Computed values

YZnGa$_{2}$ [P4/mmm], $\mathrm{Vac_{Zn}}^{×}$, 32-atom cell, chemical potentials of the pure elements by DFT (PBEsol) -> E$_{f}$ 1.15 eV